| Compound | Symmetry | System | Functional | Remark | ΔEf [eV atom⁻¹] |
|---|---|---|---|---|---|
| Ti10B3C3Si4 | No. 10 | - | vdW-DF-cx | doubtful: it includes the strain energy of another functional's geometry | -0.7 |
| Cu2CrSe4 | No. 111 | ultrathin sheet, number of layers: 1 | r2SCAN+rVV10 | - | -0.2 |
| Sc3PdAg2 | P4/mmm | - | PET-OMat-S (machine-learned potential) | - | -0.5 |
| Sr4Se3Te | No. 139 | - | DFT (LDA) | doubtful: it includes the strain energy of another functional's geometry | -2.0 |
| SrIr4Ga2Ge4 | No. 121 | - | SevenNet-0 (machine-learned potential) | - | -0.5 |
| TaCrAlC | No. 186 | - | DFT-PBEsol | - | -0.4 |
| AlGaGeO5 | No. 36 | - | DFT (LDA) | doubtful: it includes the strain energy of another functional's geometry | -2.4 |
| Ba2PN3 | No. 2 | - | DFT-PBEsol | - | -1.0 |